DFT results

* Ru substituting for Si at the Σ5 (310)[001] symmetric tilt grain boundary in fluorite NiSi2, one solute atom per 0.92 nm²: r2SCAN (remark: not checked against measurements) minimum segregation energy over all sites, relative to a substitutional site in bulk NiSi2 (negative if bound) -0.44 eV